Simulation summary

Ti1 V5 (C2/m, No. 12)
functional: MS-PBEl
density of states within about 0.4 eV of the Fermi level: 1.639 states/eV per atom

Ba1 In6 Pt4 (P-6m2, No. 187), aluminum atom occupying an indium lattice site (Al_In) (12-fold site), substitution level 1/18
functional: r2SCAN
density of states within about 0.4 eV of the Fermi level: 0.335 states/eV per atom